Calculated properties

1. nickel monoboride (space group Cmcm, #63), Br(B), 1 of 12 replaced: HSE06 near-Fermi-level density of states (DOS, window half-width ≈ 0.4 eV) 0.241 states/eV per atom
2. In4Ga2P3Sb3 (space group P1), Al substituting for In (site 2 of 2), 1 in 8: MACE-MPA-0+D3(BJ) (machine-learned potential) substitution energy -0.31 eV